{"compound": "TiNbRu2", "space_group": "P4/mmm", "method": "PW91", "density of states within about 0.2 eV of the Fermi level [states/eV per atom]": 0.756, "mean Fermi velocity [10⁵ m/s]": 3.514}
{"compound": "Ag1 Na1 O8 Re2", "space_group": "I-4, no. 82", "method": "SevenNet-0 (machine-learned potential)", "volume [Å³ per atom]": 14.9}
{"compound": "zinc-blende SiGe", "space_group": "F-43m", "method": "DFT (LDA)", "volume [Å³ per atom]": 20.6}
{"compound": "cubic CoZrF6", "space_group": "Fm-3m, no. 225", "system": "Ta_Zr center, sublattice concentration 1/4", "method": "DFT (r2SCAN)", "remark": "doubtful: the cells may be in different spin or electronic states, so their differences needn't come from the stated change", "substitution energy [eV]": 1.77}
{"compound": "Hf1 N1", "space_group": "P63/mmc, no. 194", "system": "Zr_Hf center, doped with 12.5% zirconium and biaxially strained by -3% in the (0001) plane", "method": "DFT-PBE", "lattice constant a [Å]": 3.056, "lattice constant c [Å]": 5.533, "mean distance from the doped site to its 6 nearest neighbours [Å]": 2.258, "change in volume per atom [%]": 0.155}
{"compound": "NaSbTe2", "space_group": "R-3m", "system": "neutral Cu interstitial, 28-atom cell", "method": "revPBE", "remark": "doubtful", "net spin moment of the cell [μB]": 0.388, "largest spin moment on one atom [μB]": 0.025}
{"compound": "SnGeSi14", "space_group": "P-42m", "system": "neutral Si vacancy (site 5 of 5), 32-atom cell, from the pure elements", "method": "DFT-PBEsol", "formation energy [eV]": 3.10}
{"compound": "Al1 Nb1 Ru2", "space_group": "P4/mmm, no. 123", "system": "v_Al⁰ center, 32-site supercell, all Δμ = 0 relative to the elemental phases", "method": "DFT (LDA)", "formation energy [eV]": 3.67}
{"compound": "As4 Hf1 Mo1", "space_group": "Cm, no. 8", "system": "(010)-oriented surface, 10.1 Å slab", "method": "DFT-PBEsol", "work function [eV]": 4.50}
{"compound": "RbO", "space_group": "Immm", "system": "(100) surface, 6.2 Å film", "method": "HSE06@PBE", "ionization energy [eV]": 3.36}
{"compound": "C1 N4 Ti5", "space_group": "C2/m, no. 12", "method": "DFT-PBEsol", "density of states within about 0.4 eV of the Fermi level [states/eV per atom]": 0.361}
{"compound": "ordered In0.5Ga0.5P", "space_group": "Pmn21, no. 31", "system": "(100)-oriented surface, 4.0 Å slab", "method": "PBE+D3(BJ)", "remark": "doubtful: it includes the strain energy of another functional's geometry", "surface energy [J/m²]": 0.73}